DFT results

[r2SCAN] LaBS3 [P21/m]: elastic modulus c44 = 7.4 GPa, elastic modulus c55 = 5.1 GPa, elastic modulus c66 = 17.7 GPa, elastic modulus c15 = 0.8 GPa, elastic modulus c25 = 0.1 GPa, elastic modulus c35 = -3.3 GPa